First-principles data

Q: What does r2SCAN+rVV10 give for Ba$_4$Sb$_2$F (I4/mmm, no. 139)?
A: The interband contribution to ε$_2$ at 0.5 eV is 5.7, the interband contribution to ε$_2$ at 0.75 eV is 7.3, the interband contribution to ε$_2$ at 1 eV is 4.9, the interband contribution to ε$_2$ at 1.25 eV is 1.8, the interband contribution to ε$_2$ at 1.5 eV is 1.0 and the interband contribution to ε$_2$ at 2 eV is 2.7.

Task: estimate the r2SCAN meta-GGA result for Sc$_2$Mg$_3$Ru (P4/mmm, no. 123).
Answer: interband contribution to ε$_2$ at 3 eV 11 and interband contribution to ε$_2$ at 5 eV 4.4

Q: What does r2SCAN meta-GGA give for LaAuZn2 (Cmcm)?
A: The interband contribution to ε$_2$ at 3 eV is 9.8 and the interband contribution to ε$_2$ at 5 eV is 6.5.

Q: What does r2SCAN meta-GGA give for Mg$_2$CuAu$_5$ (Pbam, no. 55)?
A: The interband contribution to ε$_2$ at 0.5 eV is 109, the interband contribution to ε$_2$ at 0.75 eV is 40, the interband contribution to ε$_2$ at 1 eV is 19, the interband contribution to ε$_2$ at 1.25 eV is 10, the interband contribution to ε$_2$ at 1.5 eV is 6.7 and the interband contribution to ε$_2$ at 2 eV is 7.8.

Q: What does r2SCAN meta-GGA give for Sr$_2$MgGa (Fm$\bar{3}$m, no. 225)?
A: The interband contribution to ε$_2$ at 0.5 eV is 43, the interband contribution to ε$_2$ at 0.75 eV is 32, the interband contribution to ε$_2$ at 1 eV is 20, the interband contribution to ε$_2$ at 1.25 eV is 17, the interband contribution to ε$_2$ at 1.5 eV is 20 and the interband contribution to ε$_2$ at 2 eV is 17.

Task: estimate the r2SCAN meta-GGA result for Ta6Ru5Pd (Immm).
Answer: interband contribution to ε$_2$ at 3 eV 23 and interband contribution to ε$_2$ at 5 eV 14

Task: estimate the r2SCAN meta-GGA result for PtAu2Zn7 (P3m1).
Answer: interband contribution to ε$_2$ at 0.5 eV 114, interband contribution to ε$_2$ at 0.75 eV 66, interband contribution to ε$_2$ at 1 eV 50, interband contribution to ε$_2$ at 1.25 eV 26, interband contribution to ε$_2$ at 1.5 eV 18 and interband contribution to ε$_2$ at 2 eV 6.8

Q: What does r2SCAN meta-GGA give for CaPd$_2$Al$_4$ (P4$_2$/mnm, no. 136)?
A: The interband contribution to ε$_2$ at 0.5 eV is 102, the interband contribution to ε$_2$ at 0.75 eV is 72, the interband contribution to ε$_2$ at 1 eV is 45, the interband contribution to ε$_2$ at 1.25 eV is 33, the interband contribution to ε$_2$ at 1.5 eV is 27 and the interband contribution to ε$_2$ at 2 eV is 19.

Task: estimate the r2SCAN meta-GGA result for YAg$_2$Al$_2$ (P4/nmm, no. 129).
Answer: interband contribution to ε$_2$ at 0.5 eV 50, interband contribution to ε$_2$ at 0.75 eV 35, interband contribution to ε$_2$ at 1 eV 26, interband contribution to ε$_2$ at 1.25 eV 18, interband contribution to ε$_2$ at 1.5 eV 15 and interband contribution to ε$_2$ at 2 eV 7.8

Task: estimate the r2SCAN meta-GGA result for Pd$_5$Au$_2$Zn$_2$ (C2/m, no. 12).
Answer: interband contribution to ε$_2$ at 0.5 eV 62, interband contribution to ε$_2$ at 0.75 eV 47, interband contribution to ε$_2$ at 1 eV 39, interband contribution to ε$_2$ at 1.25 eV 31, interband contribution to ε$_2$ at 1.5 eV 25 and interband contribution to ε$_2$ at 2 eV 18

Task: estimate the r2SCAN meta-GGA result for Ca2Cu4GaSi3 (P-4m2).
Answer: interband contribution to ε$_2$ at 0.5 eV 50, interband contribution to ε$_2$ at 0.75 eV 31, interband contribution to ε$_2$ at 1 eV 17, interband contribution to ε$_2$ at 1.25 eV 17, interband contribution to ε$_2$ at 1.5 eV 14 and interband contribution to ε$_2$ at 2 eV 12

Q: What does r2SCAN meta-GGA give for Mg$_3$Ag (P6$_3$cm, no. 185)?
A: The interband contribution to ε$_2$ at 3 eV is 5.3 and the interband contribution to ε$_2$ at 5 eV is 1.1.

Task: estimate the r2SCAN meta-GGA result for HfFeNiAl (F$\bar{4}$3m, no. 216).
Answer: interband contribution to ε$_2$ at 0.5 eV 53, interband contribution to ε$_2$ at 0.75 eV 38, interband contribution to ε$_2$ at 1 eV 25, interband contribution to ε$_2$ at 1.25 eV 21, interband contribution to ε$_2$ at 1.5 eV 17 and interband contribution to ε$_2$ at 2 eV 17

Task: estimate the r2SCAN+rVV10 result for Sr2YPd3Sb4 (P-4m2).
Answer: interband contribution to ε$_2$ at 3 eV 10 and interband contribution to ε$_2$ at 5 eV 8.2

Task: estimate the r2SCAN meta-GGA result for CaPtSi$_3$ (I4mm, no. 107).
Answer: interband contribution to ε$_2$ at 3 eV 16 and interband contribution to ε$_2$ at 5 eV 8.3

Q: What does r2SCAN meta-GGA give for TiCrB4 (Immm)?
A: The interband contribution to ε$_2$ at 0.5 eV is 30, the interband contribution to ε$_2$ at 0.75 eV is 34, the interband contribution to ε$_2$ at 1 eV is 39, the interband contribution to ε$_2$ at 1.25 eV is 37, the interband contribution to ε$_2$ at 1.5 eV is 32 and the interband contribution to ε$_2$ at 2 eV is 21.